First-principles data

hybrid DFT (HSE06) run on SnZnF6 in Pn-3 finished: calculated direct band gap = 6.29 eV, D_calc = 4.13 g/cm^3
hybrid DFT (HSE06) run on matlockite-type SrBrF finished: calculated direct band gap = 6.42 eV